Calculations on intermetallic LaY5In6 (space group Immm) with r2SCAN meta-GGA yield an interband ε2 (0.5 eV) of 19, an interband ε2 (0.75 eV) of 25, an interband ε2 (1 eV) of 39, an interband ε2 (1.25 eV) of 42, an interband ε2 (1.5 eV) of 35 and an interband ε2 (2 eV) of 25.
With r2SCAN meta-GGA, we obtain for intermetallic MoPd5Au4 (space group P4/mmm) an electrons per atom (filled shells, Mo 4d) of 5.1, a band centre from the Fermi level (filled shells, Mo 4d) of -2.68 eV, an electrons per atom (filled shells, Pd 4d) of 9.3, a band centre from the Fermi level (filled shells, Pd 4d) of -2.56 eV, an electrons per atom (filled shells, Au 5d) of 9.7 and a band centre from the Fermi level (filled shells, Au 5d) of -4.14 eV.
With HSE06 hybrid DFT, we obtain for ordered Sr2NBr0.5Cl0.5 (space group R-3m) a theoretical least direct gap of 2.93 eV and a theoretical band gap with spin-orbit coupling of 2.91 eV.
With r2SCAN meta-GGA, we obtain for Ta4InGeC2 (space group P-6m2) a unscreened plasma energy of free electrons of 4.22 eV, a least unscreened plasma energy over polarisations of 2.63 eV, a lowest plasmon of 20.65 eV, a sunlight absorbed by an opaque piece of 44 %, a daylight through a 10 nm film of 27 % and a width of hyperbolic range of 0.00 eV.